Calculated properties

reduced-density amorphous InGaZnO4 (ρ = 5.53 g cm⁻³), O atom (bonded to 1 In, 1 Ga and 2 Zn; 3.29 Å from the defect) at interstitial H (charge +1; as a hydroxyl; nearest metals Zn at 2.3 Å, Ga at 2.4 Å, Zn at 2.8 Å, Zn at 2.9 Å and Zn at 3.1 Å) by r2SCAN meta-GGA (remark: not checked against measurements; a learned potential made the glass; without the cell's charged background, about 0.2 eV higher per unit of positive charge; with the core hole its sign may differ) => initial-state O 1s binding-energy shift (relative to its element's mean in the defect-free film) 0.49 eV, initial-state O 1s binding-energy shift (relative to the same atom without the defect) -0.02 eV